## bare Mo(110), surface Mo atom (bonded to 10 Mo, and to Cl and Al of the adsorbate; 0.1 Å above the adsorbate-free surface's top heavy atom; one of 2 alike) beside reacted AlCl3 (split into AlCl (on Mo) and 2 × Cl (on Mo)), coverage 0.89 per nm²
r2SCAN ΔSCF on r2SCAN+rVV10 geometries results
remark: its lab check passed, but had no case like this; other products may be lower
Mo 3d5/2 core-level binding energy (CLBE, Fermi-level reference, aligned to one measured peak): 227.68 eV
Mo 3d5/2 chemical shift referenced to the substrate's own Mo 3d5/2 line: -0.22 eV
initial-state contribution to the Mo 3d5/2 core-level shift relative to the substrate peak: -0.11 eV
final-state component of the Mo 3d5/2 CLS (referenced to the substrate line): -0.11 eV